compound & space group & functional & result \\
\hline
calcium hafnium selenide (Ca$_2$HfSe$_4$) & I4/mmm & r²SCAN & ΔE$_f$ -1.7 eV per atom \\
SrZn2Al2 & I4/mmm & GGA-PBEsol & product of resistivity and electron mean free path along the c direction 14.24 10⁻¹⁶ Ω m² \\